| crystal | space group | case | functional | result |
|---|---|---|---|---|
| orthorhombic Sn<sub>2</sub>SiGeSe<sub>8</sub> | Imm2 | - | PBEsol | calculated density 5.415 g/cm^3; avg. NN distance r<sub>NN</sub> 2.515 Å; lattice constant a 8.768 Å; cell parameter along the b axis 8.830 Å; cell length c 7.684 Å; first-shell ⟨d⟩ at the Se site 2.592 Å |
| Ge2BiSbTeSe4 | Cm | -1.2% biaxial strain in the (100) plane | PBEsol | cell volume per atom 26.7 Å³/atom |
| cubic CsLiCrO<sub>4</sub> (cesium lithium chromate) | F-43m | biaxial ε<sub>∥</sub> = +3%, (111) plane | PBEsol | cell volume per atom 20.1 Å³/atom |
| hexagonal BaVS<sub>3</sub> (barium vanadium sulfide) | P6<sub>3</sub>/mmc | lattice fixed to that of BaZrS<sub>3</sub> | PBE | theoretical bandgap energy 0.00 eV |
| BaGaBO3F2 | P-62c | - | PBEsol | calculated density 5.153 g/cm^3; avg. NN distance r<sub>NN</sub> 1.767 Å; lattice constant a 4.878 Å; cell length c 9.504 Å; average nearest-neighbor distance at the 5-coordinate Ga site 1.901 Å |
| hexagonal Cr<sub>4</sub>Zr<sub>9</sub>Si | P6<sub>3</sub>/mmc | - | PBE | lattice constant a 8.558 Å; cell length c 8.501 Å |
| trigonal TiMoHfN<sub>3</sub> | P3m1 | - | PET-OMat-S (machine-learned potential) | lowest zone-centre optic mode frequency (negative when imaginary) 103.2 cm-1 |
| HfZr4NbN6 | Cm | - | r2SCAN | shortest Nb nearest-neighbour distance 2.255 Å; distance from niobium to the furthest atom in its first coordination sphere 2.304 Å |